Simulation summary

formula & system & theory & remark & result \\
\hline
interfacial Mg in the coincidence cell of Cu(111) on Ta-terminated trigonal Ta$_2$N(0001) & 1 solute per 0.72 nm², 13:9 surface unit cell match, twist angle 13.9°, Ta$_2$N strain -1.2% and -1.2% & r2SCAN & this method missed its lab check; an idealized interface, with no sites tried inside the Ta2N; the conductor would break within itself first & Rice-Wang ΔW$_{sep}$ per solute, solute retained on the cleaved Cu surface (< 0 embrittling) -0.46 eV; change in work of separation per unit area (solute on the Cu fracture surface) -0.10 J/m2 \\
the reaction CH2NH* → CHNH* + H* on Si-terminated C49-TiSi2(021) (axes a < c < b) & - & RPBE//rev-vdW-DF2 & - & E$_{TS}$ relative to the gas-phase reactant -0.18 eV \\
Rh(CH$_3$CH(CH$_2$)CH$_3$)F$_3$/RhAl(110) (Al/Rh-terminated) & - & rev-vdW-DF2 & - & nearest-neighbour distance from adsorbate Rh to surface Rh 2.52 Å; shortest F–Al bond length between adsorbate and surface 1.76 Å; rhodium–carbon bond length in the adsorbate 2.00 Å; maximum C-C bond length within the adsorbate 1.53 Å; carbon–hydrogen bond length in the adsorbate 1.14 Å; r$_{max}$(Rh–F), adsorbate-internal bonds 2.34 Å \\
an O vacancy near the interface of SiO2 on GaN(1-100) & 1.4 Å into the amorphous SiO2 from interface 2, at a site bonded to 2 Si & TASK & one site in one model; the same calculation in HSE06 missed its lab check & ε(+2/0) − E$_{VBM}$, GaN 1.17 eV \\